First-principles data

α-cristobalite SiO2(101) with 4.9 single silanols per nm², band of the umbrella of CH3 bonded to N (6 modes per cell) at the reacting site before the step O-Mo(NMe2)3* → O-MoH(NMe2)2* + MeN=CH2 (earlier: Mo(NMe2)4 binds at O-H and loses NMe2 as HNMe2), 1.6 nm² cell by rev-vdW-DF2 (remark: not checked against measurements) -> infrared intensity (per cell, field normal to the surface) 1.5 km/mol
otherwise H-terminated Si(001)-2×1, band of the antisymmetric deformation of GeH3 bonded to Si (4 modes per cell) at the reacting site after the step Ge2H6(g) → GeH3* + GeH3* (at the two atoms of one dimer (bare Si and bare Si)), in-plane cell area of 2.4 nm² by rev-vdW-DF2 (remark: not checked against measurements; the product may have lower forms) -> infrared intensity (per cell, field normal to the surface) 3.0 km/mol
β-Si3N4(10-10) surface terminated with 4.5 NH2 and 4.5 NH per nm², band of the scissor of NH2 bonded to Si (4 modes per cell) at the reacting site after the step N-H* + HfCl4 → N-HfCl3* + HCl, in-plane cell area of 1.3 nm² by rev-vdW-DF2 (remark: not checked against measurements; the product may have lower forms) -> infrared intensity (per cell, field normal to the surface) 43 km/mol
bare ruthenium (0001) substrate, band of the antisymmetric C-H stretch of CH3 bonded to Al (2 modes per cell) at the reacting site after the step AlMe3 → AlMe2* + Me*, in-plane cell area of 1.0 nm² by rev-vdW-DF2 (remark: not checked against measurements; the product may have lower forms) -> infrared intensity (per cell, field normal to the surface) 0.8 km/mol